Calculated properties

Within GGA-PBE, rubidium graphite (space group No. 191) (-3% equibiaxial strain in (0001)) (remark: doubtful) is found to have an electronic DOS in a window of about ±0.2 eV centered on the Fermi energy of 0.213 states/eV per atom.
PbSiCSn (space group No. 160) was studied in r²SCAN+rVV10, where its electronic DOS in a window of about ±0.2 eV centered on the Fermi energy equals 0.274 states/eV per atom.
Within PW91, Hf3Zr2C2N3 (space group R3m) (-0.8% biaxial strain in the (0001) plane) is found to have an electronic DOS in a window of about ±0.2 eV centered on the Fermi energy of 0.236 states/eV per atom, a strain energy of 2.551 meV atom⁻¹ and an average of the two in-plane principal stresses (tension taken as positive) of -4.161 GPa.
Within LDA (VWN), Sc<sub>2</sub>FeAl<sub>3</sub> (space group No. 166) (keeping the Lu<sub>2</sub>FeAl<sub>3</sub> lattice) is found to have an electronic DOS in a window of about ±0.2 eV centered on the Fermi energy of 1.009 states/eV per atom, a DOS spin polarization near E<sub>F</sub> of -18.47 % and a maximum site-projected spin moment of 1.910 μB.
Within WC, Ti<sub>3</sub>PtGe<sub>4</sub> (space group No. 6) is found to have an electronic DOS in a window of about ±0.2 eV centered on the Fermi energy of 0.509 states/eV per atom.
Within RPBE, CoPtAl<sub>2</sub> (space group No. 123) is found to have an electronic DOS in a window of about ±0.2 eV centered on the Fermi energy of 0.320 states/eV per atom, a mean Fermi speed of 6.908 10⁵ m/s, a DOS spin polarization near E<sub>F</sub> of 25.39 % and a maximum site-projected spin moment of 0.777 μB.
L12 Cu<sub>3</sub>Pt was studied in r²SCAN, where its electronic DOS in a window of about ±0.2 eV centered on the Fermi energy equals 0.396 states/eV per atom.
IrAl2 (space group P4/mmm) (+2% biaxial strain in the (001) plane) was studied in GGA-PBEsol, where its electronic DOS in a window of about ±0.2 eV centered on the Fermi energy equals 0.322 states/eV per atom and its mean Fermi speed equals 8.389 10⁵ m/s.
Within LDA, Au<sub>4</sub>VO<sub>4</sub> (space group No. 121) is found to have an electronic DOS in a window of about ±0.2 eV centered on the Fermi energy of 0.360 states/eV per atom.
Within GGA-PBE, cobalt monosilicide (space group No. 194) is found to have an electronic DOS in a window of about ±0.2 eV centered on the Fermi energy of 0.517 states/eV per atom, a mean Fermi speed of 5.295 10⁵ m/s and a total energy with respect to the P213 structure of 242.0 meV atom⁻¹.
GaN (space group P-6m2) was studied in r²SCAN, where its electronic DOS in a window of about ±0.2 eV centered on the Fermi energy equals 0.188 states/eV per atom and its mean Fermi speed equals 4.996 10⁵ m/s.
InCuO (space group Cmme) (at 3 GPa) was studied in GGA-PBEsol, where its electronic DOS in a window of about ±0.2 eV centered on the Fermi energy equals 0.122 states/eV per atom.
CoNi<sub>2</sub>Cu<sub>3</sub> (space group No. 47) (uniaxially strained by -3% along [010], zero transverse strain) was studied in GGA-PBE, where its electronic DOS in a window of about ±0.2 eV centered on the Fermi energy equals 0.789 states/eV per atom, its DOS spin polarization near E<sub>F</sub> equals -55.56 %, its maximum site-projected spin moment equals 1.708 μB and its axial stress under uniaxial loading (tensile positive) equals -7.146 GPa.
Within r²SCAN, AgCu<sub>2</sub>Al<sub>6</sub> (space group No. 10) is found to have an electronic DOS in a window of about ±0.2 eV centered on the Fermi energy of 0.243 states/eV per atom.
Within r²SCAN+SOC, WC-type hafnium mononitride is found to have an electronic DOS in a window of about ±0.2 eV centered on the Fermi energy of 0.745 states/eV per atom and a mean Fermi speed of 3.474 10⁵ m/s.
fluorite-type SnO2 (space group Fm-3m) was studied in vdW-DF-C09 (remark: doubtful), where its electronic DOS in a window of about ±0.2 eV centered on the Fermi energy equals 0.021 states/eV per atom.
cubic Laves phase CaPt<sub>2</sub> was studied in rSCAN, where its electronic DOS in a window of about ±0.2 eV centered on the Fermi energy equals 0.640 states/eV per atom.
BaCu<sub>3</sub>O<sub>4</sub> (space group No. 65) (+1.2% [100]/[001] shear strain) was studied in LDA, where its electronic DOS in a window of about ±0.2 eV centered on the Fermi energy equals 0.371 states/eV per atom, its strain energy equals 0.148 meV atom⁻¹ and its shear stress equals 0.258 GPa.
Ge<sub>2</sub>SiC (space group No. 25) was studied in r²SCAN, where its electronic DOS in a window of about ±0.2 eV centered on the Fermi energy equals 0.202 states/eV per atom and its mean Fermi speed equals 9.549 10⁵ m/s.
anti-CdI2-type argentous oxide (+4.5% equibiaxial strain in (0001)) was studied in LDA (VWN), where its electronic DOS in a window of about ±0.2 eV centered on the Fermi energy equals 0.553 states/eV per atom and its mean Fermi speed equals 4.059 10⁵ m/s.
Within RPBE, AgSbTeSe (space group No. 160) (keeping the AuSbTeSe lattice) (remark: doubtful) is found to have an electronic DOS in a window of about ±0.2 eV centered on the Fermi energy of 0.122 states/eV per atom.
Within WC, an ultrathin sheet of TaNbTe<sub>2</sub>Se<sub>2</sub> is found to have an electronic DOS in a window of about ±0.2 eV centered on the Fermi energy of 0.788 states/eV per atom.
WTiO<sub>4</sub> (space group No. 65) (+2.4% [100]/[001] shear strain) was studied in r²SCAN, where its electronic DOS in a window of about ±0.2 eV centered on the Fermi energy equals 0.608 states/eV per atom.
AuCuSn2 (space group P-3m1) (+1.2% uniaxial strain along [0001]) was studied in GGA-PBEsol, where its electronic DOS in a window of about ±0.2 eV centered on the Fermi energy equals 0.328 states/eV per atom, its mean Fermi speed equals 11.40 10⁵ m/s and its strain energy equals 1.052 meV atom⁻¹.
Within GGA-PBE, ZnPbPSb (space group Pmm2) (remark: doubtful) is found to have an electronic DOS in a window of about ±0.2 eV centered on the Fermi energy of 0.177 states/eV per atom.
BFN (space group No. 38) (under biaxial strain of +1.6% in the (001) plane, other dimensions fixed) was studied in GGA-PBE, where its electronic DOS in a window of about ±0.2 eV centered on the Fermi energy equals 0.229 states/eV per atom, its DOS spin polarization near E<sub>F</sub> equals -60.40 %, its maximum site-projected spin moment equals 3.605 μB and its average of the two in-plane principal stresses (tension taken as positive) equals 4.034 GPa.
FeCo<sub>9</sub> (space group No. 187) (at a pressure of 4.5 GPa) was studied in GGA-PBE, where its electronic DOS in a window of about ±0.2 eV centered on the Fermi energy equals 0.940 states/eV per atom, its DOS spin polarization near E<sub>F</sub> equals -59.63 % and its maximum site-projected spin moment equals 2.326 μB.
L12 PtNi<sub>3</sub> (space group No. 221) was studied in GGA-PBE, where its electronic DOS in a window of about ±0.2 eV centered on the Fermi energy equals 1.575 states/eV per atom, its mean Fermi speed equals 2.607 10⁵ m/s, its DOS spin polarization near E<sub>F</sub> equals -62.73 % and its maximum site-projected spin moment equals 0.717 μB.
Within r²SCAN, Pb2HfRuO6 (space group I4/m, tetragonal) is found to have an electronic DOS in a window of about ±0.2 eV centered on the Fermi energy of 0.279 states/eV per atom, a DOS spin polarization near E<sub>F</sub> of -100 % and a maximum site-projected spin moment of 1.418 μB.
Within GGA-PBE, KLaMoO4 (space group I4mm, tetragonal) is found to have an electronic DOS in a window of about ±0.2 eV centered on the Fermi energy of 0.303 states/eV per atom, a DOS spin polarization near E<sub>F</sub> of 46.67 % and a maximum site-projected spin moment of 1.108 μB.
Fe3NiB2 (space group Fmm2) (+2% biaxial strain in the (001) plane) was studied in LDA, where its electronic DOS in a window of about ±0.2 eV centered on the Fermi energy equals 1.022 states/eV per atom, its DOS spin polarization near E<sub>F</sub> equals -26.31 %, its maximum site-projected spin moment equals 1.704 μB, its strain energy equals 7.068 meV atom⁻¹ and its average of the two in-plane principal stresses (tension taken as positive) equals 6.877 GPa.
CdHgBiF (space group P-6m2) was studied in PBE+D3, where its electronic DOS in a window of about ±0.2 eV centered on the Fermi energy equals 0.237 states/eV per atom and its mean Fermi speed equals 5.977 10⁵ m/s.